Calculated properties

Nb₃Sn₂Ti₂ (C2/m) was studied in r²SCAN, where its unscreened free-carrier plasma energy ħω_p equals 2.61 eV, its minimum Drude plasma frequency over polarization directions equals 2.24 eV, its lowest volume plasmon energy Ep equals 18.42 eV, its solar absorptance of an opaque sample equals 43 %, its fraction of daylight transmitted by a 10-nm-thick film equals 20 % and its width of the hyperbolic region equals 0.00 eV.
Within r²SCAN, Cu₄Si₄Zr₃ (Immm) is found to have an unscreened free-carrier plasma energy ħω_p of 3.72 eV, a minimum Drude plasma frequency over polarization directions of 3.57 eV, a lowest volume plasmon energy Ep of 17.37 eV, a solar absorptance of an opaque sample of 48 %, a fraction of daylight transmitted by a 10-nm-thick film of 25 % and a width of the hyperbolic region of 0.00 eV.
Within r²SCAN, C₂Sc₃Se₂Ti (P3m1) is found to have an unscreened free-carrier plasma energy ħω_p of 2.64 eV, a minimum Drude plasma frequency over polarization directions of 0.58 eV, a lowest volume plasmon energy Ep of 8.79 eV, a threshold photon energy ħω_ib for interband absorption of 0.36 eV, a solar absorptance of an opaque sample of 61 % and a fraction of daylight transmitted by a 10-nm-thick film of 31 %.
Within r²SCAN, GaRh₄Sn₃Sr₂ (P4̄m2) is found to have an unscreened free-carrier plasma energy ħω_p of 3.95 eV, a minimum Drude plasma frequency over polarization directions of 3.08 eV, a lowest volume plasmon energy Ep of 12.36 eV, a plasmonic figure of merit −ε′/ε″ at 633 nm of 0.43, a solar absorptance of an opaque sample of 37 % and a fraction of daylight transmitted by a 10-nm-thick film of 33 %.
BaNi5Sb3 (Cmcm) was studied in r²SCAN, where its unscreened free-carrier plasma energy ħω_p equals 2.78 eV, its minimum Drude plasma frequency over polarization directions equals 2.10 eV, its lowest volume plasmon energy Ep equals 13.37 eV, its plasmonic figure of merit −ε′/ε″ at 633 nm equals 0.37, its solar absorptance of an opaque sample equals 44 % and its fraction of daylight transmitted by a 10-nm-thick film equals 39 %.
La6Ru2Ga (C2/m) was studied in r²SCAN, where its unscreened free-carrier plasma energy ħω_p equals 3.11 eV, its minimum Drude plasma frequency over polarization directions equals 2.91 eV, its lowest volume plasmon energy Ep equals 11.40 eV, its solar absorptance of an opaque sample equals 39 %, its fraction of daylight transmitted by a 10-nm-thick film equals 18 % and its width of the hyperbolic region equals 0.00 eV.
Al₆PdSi₄Y₂ (R3̄m) was studied in r²SCAN, where its unscreened free-carrier plasma energy ħω_p equals 3.97 eV, its minimum Drude plasma frequency over polarization directions equals 2.02 eV, its lowest volume plasmon energy Ep equals 15.71 eV, its solar absorptance of an opaque sample equals 48 %, its fraction of daylight transmitted by a 10-nm-thick film equals 22 % and its width of the hyperbolic region equals 0.15 eV.
PdPt3Ga2 (Pmc21) was studied in r²SCAN, where its unscreened free-carrier plasma energy ħω_p equals 4.22 eV, its minimum Drude plasma frequency over polarization directions equals 3.40 eV, its lowest volume plasmon energy Ep equals 20.24 eV, its plasmonic figure of merit −ε′/ε″ at 633 nm equals 0.30, its solar absorptance of an opaque sample equals 39 % and its fraction of daylight transmitted by a 10-nm-thick film equals 24 %.
Within r²SCAN, Si₃Tc₅ (I4/mcm) is found to have an unscreened free-carrier plasma energy ħω_p of 2.92 eV, a minimum Drude plasma frequency over polarization directions of 2.51 eV, a solar absorptance of an opaque sample of 40 %, a fraction of daylight transmitted by a 10-nm-thick film of 19 % and an average interband contribution to Im(ε) in the 800–2500 nm range of 51.
Within r²SCAN, MgV2Rh9 (P4/mmm) is found to have an unscreened free-carrier plasma energy ħω_p of 4.93 eV, a minimum Drude plasma frequency over polarization directions of 4.20 eV, a lowest volume plasmon energy Ep of 9.70 eV, a plasmonic figure of merit −ε′/ε″ at 633 nm of 0.38, a solar absorptance of an opaque sample of 26 % and a fraction of daylight transmitted by a 10-nm-thick film of 7 %.
Within r²SCAN, B₄Ir₃Ru₂Y₂ (Fmmm) is found to have an unscreened free-carrier plasma energy ħω_p of 3.11 eV, a minimum Drude plasma frequency over polarization directions of 2.81 eV, a lowest volume plasmon energy Ep of 19.87 eV, a solar absorptance of an opaque sample of 48 %, a fraction of daylight transmitted by a 10-nm-thick film of 25 % and a width of the hyperbolic region of 0.00 eV.
Ru4InSn6 (I-42m) was studied in r²SCAN, where its unscreened free-carrier plasma energy ħω_p equals 1.73 eV, its minimum Drude plasma frequency over polarization directions equals 1.19 eV, its lowest volume plasmon energy Ep equals 15.97 eV, its solar absorptance of an opaque sample equals 53 %, its fraction of daylight transmitted by a 10-nm-thick film equals 25 % and its width of the hyperbolic region equals 0.00 eV.
CaCo₄Sn₆ (I4̄2m) was studied in r²SCAN, where its unscreened free-carrier plasma energy ħω_p equals 2.50 eV, its minimum Drude plasma frequency over polarization directions equals 1.97 eV, its lowest volume plasmon energy Ep equals 14.89 eV, its solar absorptance of an opaque sample equals 51 %, its fraction of daylight transmitted by a 10-nm-thick film equals 19 % and its width of the hyperbolic region equals 0.00 eV.
Within r2SCAN+U, Ba₃Fe₂GaO₉ (P3̄m1) is found to have an unscreened free-carrier plasma energy ħω_p of 1.72 eV, a minimum Drude plasma frequency over polarization directions of 1.56 eV, a solar absorptance of an opaque sample of 66 %, a fraction of daylight transmitted by a 10-nm-thick film of 68 %, a width of the hyperbolic region of 0.00 eV and an average interband contribution to Im(ε) in the 800–2500 nm range of 11.
Within r²SCAN, Al₂Mg (P6₃/mmc) is found to have an unscreened free-carrier plasma energy ħω_p of 6.20 eV, a minimum Drude plasma frequency over polarization directions of 6.01 eV, a lowest volume plasmon energy Ep of 14.18 eV, a plasmonic figure of merit −ε′/ε″ at 633 nm of 1.6, a solar absorptance of an opaque sample of 14 % and a fraction of daylight transmitted by a 10-nm-thick film of 12 %.
Within r²SCAN, Au₂Ca₂In (Immm) is found to have an unscreened free-carrier plasma energy ħω_p of 4.77 eV, a minimum Drude plasma frequency over polarization directions of 3.64 eV, a lowest volume plasmon energy Ep of 11.23 eV, a plasmonic figure of merit −ε′/ε″ at 633 nm of 1.9, a solar absorptance of an opaque sample of 27 % and a fraction of daylight transmitted by a 10-nm-thick film of 45 %.